Computed values

When a random alloy of Mg0.754Zn0.246O in Fm-3m is calculated with r²SCAN, the mixing energy is -2.3 meV/atom, the interaction parameter is -0.024 eV per shared site, the density is 4.45 g/cm³ and the volume above Vegard's law is 0.1 %.